Simulation summary

With r2SCAN+rVV10, we obtain for SiH3(NMe2) adsorbed on bare TiN(111), ending in Ti (adsorbed without dissociation, 1.08/nm²) (remark: the slab's magnetism is unchecked; the slab's magnetism is probably much exaggerated; at best metastable, as a reacted form is lower in r2SCAN+rVV10) a deformation energy of the surface of 0.05 eV, a deformation energy of the adsorbate of 2.07 eV, an interaction energy of the deformed adsorbate and surface of -5.56 eV and a nonlocal dispersion term of the adsorption energy of -0.49 eV.
Calculations on one W atom on free-standing monolayer 1H-MoS2 with one S vacancy in the upper face with rev-vdW-DF2 on r2SCAN+rVV10 geometries (remark: the same calculation in r2SCAN+rVV10 missed its lab check; a lower state that displaces an atom of the sheet isn't counted) yield a binding energy (at its deepest site, against the free atom, positive if bound) of 5.12 eV and an energy relative to an adatom on the pristine sheet (at its deepest site) of -2.99 eV.
Calculations on the gas-phase reaction ZnCl2(AsH3) → ZnCl2 + AsH3 with a collision-limit estimate on CCSD(T)//PBE0-D3(BJ) (remark: not checked against measurements) yield a log10 of an upper bound on the high-pressure rate constant in s⁻¹ (200 °C) of 11.8, a log10 of an upper bound on the high-pressure rate constant in s⁻¹ (300 °C) of 12.4 and a log10 of an upper bound on the high-pressure rate constant in s⁻¹ (400 °C) of 12.8.
With DD-r2SCAN, we obtain for a complex of an O vacancy and a substitutional Hf impurity at the In site in monoclinic InGaZnO4 (P2/m, monoclinic) (ordered cations, In-site coordination 6 O (2.19 Å mean) and O-site coordination 3 In + 1 Zn (2.12 Å mean), magnetic moment 1 μB at charge +2 and 0 μB at charge +1, metastable structure in charge state +2) (remark: one charge is never the lowest (negative U); the pair isn't bound at some charges; one vibration describes it poorly; from an extrapolated curve; such barriers missed their lab check, and real ones can be far lower) a classical capture barrier from the configuration-coordinate curves (electron capture at charge +2) of 0.01 eV.
Calculations on the reaction Ru(PhEt)(chd)* + O* → Ru(cyclo[C(CHCH3)CHCHCHCHCH])(chd)* + OH* on Ru(0001) precovered with 5.0 O per nm² (1.59 nm² cell, PhEt: ethylbenzene, chd: 1,3-cyclohexadiene) with rev-vdW-DF2 (remark: this method missed its lab check on clean surfaces' barriers) yield an activation barrier from the separately adsorbed reactants of 1.48 eV.
With rev-vdW-DF2, we obtain for Ru(cyclo[CCHCHCHCHCH])(chd) adsorbed on Ru/Si-terminated CsCl-type RuSi(110) (chd: 1,3-cyclohexadiene) (remark: this method missed its lab check) a formation energy (against Ru(s), CH4(g) and H2(g)) of 11.82 eV.
With ωB97M-V//ωB97X-D3(BJ), we obtain for the gas-phase ion-pair formation e⁻ + Co(CO)2(NO)(NCMe) → Co(CO)(NO)(NCMe)⁻ + CO⁺ + e⁻ (NCMe: acetonitrile) (remark: not checked against measurements; spin-contaminated) a thermochemical threshold energy at 0 K of 14.99 eV.
Calculations on Si–O bond cleavage in Si(OH)3-OSi(OH)3 (a cluster model of SiO2) by HF2⁻ in aqueous solution (2 additional explicit H₂O, etchant at 1 mol L⁻¹, associative reaction path) with LC-ωPBE-D3(BJ)/SMD//B3LYP-D4 (remark: this method missed its lab check) yield a Gibbs energy barrier at 25 °C (largest rise from the reactants or any minimum reached first) of 44.9 kJ/mol and a log10 of the Eyring rate per bond in s⁻¹ (25 °C, 1 mol/L of etchant) of 4.9.